DFT results

orthorhombic Au₄HfMg₂ScSr₂ in C222 / GGA-PBEsol (remark: without LO-TO splitting) / top zone-centre optical mode: 278 1/cm
hexagonal AsNa₃Sb₂Sr₃ in P6̄2m, same cell size and shape as Na₃Ba₃AsSb₂ / HSE (remark: without LO-TO splitting) / top zone-centre optical mode: 176 1/cm
rhombohedral indium aluminum oxide (InAlO₃) in R3m / GGA-PBEsol (remark: without LO-TO splitting) / top zone-centre optical mode: 648 1/cm
tetragonal ZrPdAg₂ intermetallic in I4/mmm / GGA-PBEsol (remark: without LO-TO splitting) / top zone-centre optical mode: 199 1/cm
cubic MgScPtCu intermetallic in F4̄3m / DFT-LDA (remark: without LO-TO splitting) / top zone-centre optical mode: 293 1/cm
CdMgSSe in P-4m2 / r²SCAN (remark: without LO-TO splitting) / top zone-centre optical mode: 353 1/cm
triclinic Ba₃Hf₃P₄Sb₂ in P1̄ / GGA-PBEsol (remark: without LO-TO splitting) / top zone-centre optical mode: 314 1/cm
tetragonal lanthanum silver telluride (LaAgTe) in P4/nmm / HSE (remark: without LO-TO splitting) / top zone-centre optical mode: 141 1/cm